Calculated properties

Q: What does PBEsol give for the (001) surface plane of C54 TiSi2 (film thickness 10.7 Å)?
A: The mean density of states in a window of roughly ±0.2 eV centred on EF is 0.582 states/eV per atom.

Task: estimate the PBEsol result for Ba4Zn2AsPBi2 (space group Cm).
Answer: average volume per atom 32.6 Å³ per atom

Task: estimate the PET-OMAD-S (machine-learned potential) result for GaAlAsBi (space group R3m).
Answer: lowest ω_opt(Γ) (< 0 if imaginary) 45.31 cm⁻¹

Q: What does AM05 give for the (11-20) surface plane of ordered Cd0.4Zn0.6S (space group R3m) (film thickness 5.9 Å)?
A: The EA is 3.56 eV.

Q: What does PBEsol give for ordered Ta0.5Nb0.5Al3 (space group C2/m)?
A: The mean density of states in a window of roughly ±0.4 eV centred on EF is 0.168 states/eV per atom.

Q: What does PBEsol give for GaSc2InO6 (space group R3)?
A: The formation energy per atom is -2.68 eV atom⁻¹.

Task: estimate the PBEsol result for the (010) surface of BiSb3Te6 (space group Cm) (4.3 Å film).
Answer: EA 4.06 eV

Q: What does PBE+U give for a slab model of the (101) surface of CuO (approx. thickness 8 Å, S instead of the outermost O)?
A: The mean density of states in a window of roughly ±0.2 eV centred on EF is 0.280 states/eV per atom, the spin polarization near EF is 4.17 % and the highest spin moment of any atom is 0.565 Bohr magnetons.

Q: What does LDA give for the (11-20) surface plane of CaCN2 (space group R-3m) (film thickness 9.3 Å)?
A: The EA is 1.90 eV.

Task: estimate the MACE-MPA-0+D3(BJ) (machine-learned potential) result for InGaAl6As8 (space group P1).
Answer: enthalpy of mixing ΔH_mix from the Cc end members GaAl3As4 and InAl3As4 2.370 meV per atom

Task: estimate the PBE result for a neutral Cu vacancy (site 1 of 6) in Cu6SeS5 (space group P3m1) (36-atom cell).
Answer: mean density of states in a window of roughly ±0.4 eV centred on EF 0.400 states/eV per atom

Task: estimate the r2SCAN result for the (010) surface plane of Ga2AlAs3 (space group Imm2) (film thickness 6.0 Å).
Answer: EA 4.98 eV

Task: estimate the HSEsol result for the (001) surface plane of rock-salt SrS (space group Fm-3m) (film thickness 14.8 Å).
Answer: ionisation energy 5.22 eV

Task: estimate the MACE-MPA-0 (machine-learned potential) result for Sb_P^{0} (site 2 of 2) in In3P2Sb (space group P3m1) (24 atoms per supercell, pure elements as reference).
Answer: formation energy E_f 0.24 eV

Task: estimate the PBEsol+D3 result for V_Zn^{0} (site 2 of 2) in ordered Cd0.5Zn0.5O (space group P3m1) (32 atoms per supercell, pure elements as reference) (remark: doubtful: it includes the strain energy of another functional's geometry).
Answer: formation energy E_f 5.72 eV

Q: What does PBEsol give for Sn2SiGeO8 (space group Pm)?
A: The average volume per atom is 10.4 Å³ per atom.

Q: What does PET-MAD-S 1.6 (machine-learned potential) give for Ga3As2Bi (space group Cm)?
A: The formation energy per atom is -0.26 eV atom⁻¹.

Q: What does PET-OMat-S (machine-learned potential) give for V_As^{0} in BaPd2As2 (space group P2/m) (30 atoms per supercell, pure elements as reference) (remark: doubtful: it relaxed to a cell whose proportions differ from the given one's by over 8%)?
A: The formation energy E_f is 1.41 eV.

Q: What does PBEsol give for a neutral O vacancy in scheelite SrWO4 (space group I41/a) (24-atom cell)?
A: The mean radial shift ⟨Δr⟩ of the defect's first neighbours (negative if inward) is 0.024 Å and the maximum change in position of a host atom is 0.254 Å.

Task: estimate the PBE result for the (110) surface plane of ordered Sn0.5Ge0.5 (space group F-43m) (hydrogen-terminated film, 11.0 Å thick).
Answer: calculated direct band gap 0.293 eV

Task: estimate the HSE03 result for a 2D sheet of Sb2Se2Te (space group R3m) (2 ML) (remark: doubtful).
Answer: EA 4.21 eV

Q: What does PET-MAD-S 1.6 (machine-learned potential) give for a neutral Sb interstitial in NiAs-type PtSb (space group P63/mmc) (32-atom cell, Sb-rich)?
A: The formation energy E_f is 3.33 eV.

Task: estimate the MACE-MPA-0 (machine-learned potential) result for GeSn3Si2N8 (space group Pm).
Answer: G_Hill 48.30 GPa, aggregate Young's modulus Y (VRH) 130.2 GPa, max. Γ phonon freq. (computed cell) 834.8 cm⁻¹, enthalpy of mixing ΔH_mix from the Pm end members GeSi5N8 and GeSn5N8 41.46 meV per atom, isotropic Poisson ratio (VRH) 0.348 and empirical-model Hv 7.293 GPa

Task: estimate the r2SCAN result for N_i^{0} in In2GaTe3 (space group P-3m1) (24 atoms/cell).
Answer: maximum change in position of a host atom 0.864 Å

Task: estimate the LDA result for the (110) surface plane of fluorite-type CoSi2 (film thickness 5.6 Å).
Answer: vacuum work function 5.08 eV
As measured, CoSi2 (Fm-3m) has a work function of 4.55 eV (polycrystal).

Q: What does PBEsol give for the (11-20) surface of Ti2CN (space group R-3m) (7.5 Å film)?
A: The vacuum work function is 3.70 eV.

Q: What does HSE06@PBE give for the (010) surface of CdHgZn2S4 (space group Cm) (5.9 Å film)?
A: The EA is 3.71 eV.

Q: What does PBEsol give for Ca2ZrTiO6 (space group I4/m)?
A: The calculated energy gap is 2.84 eV.

Task: estimate the rev-vdW-DF2 result for As_Si (next to 1 C) in CSi3 (space group P3m1) (1 out of 27).
Answer: mean density of states in a window of roughly ±0.4 eV centred on EF 0.200 states/eV per atom

Q: What does vdW-DF-C09 give for Hf5AlN8 (space group I-4m2) (two solute atoms far from each other) (remark: doubtful: it includes the strain energy of another functional's geometry)?
A: The energy change ΔE on forming the pair from isolated defects is -0.027 eV.

Q: What does MS2 give for ZrSnSi2O8 (space group P1) (remark: doubtful: it includes the strain energy of another functional's geometry)?
A: The formation energy per atom is -2.63 eV atom⁻¹.

Task: estimate the r2SCAN result for Zn2CdSSe2 (space group P1).
Answer: formation energy per atom -0.83 eV atom⁻¹